Computed values

1. SiO2(101) (α-cristobalite, 4.9 single silanols/nm²), band of the O-H stretch of hydrogen-bonded OH bonded to Si (one mode per cell) at the reacting site after the step O-HfCl3* + tBuOH → O-HfCl2(OtBu)* + HCl (earlier: HfCl4 binds at O-H and loses Cl as HCl), cell area 1.6 nm²: DFT-PBEsol (remark: such values missed their lab check in r2SCAN+rVV10; the product may have lower forms) harmonic frequency ω 3063 cm-1